formula  space group  functional  effective mass of electrons [m_0]
monoclinic La$_2$Sn$_2$S$_3$OCl$_2$  No. 6  HSE06  0.46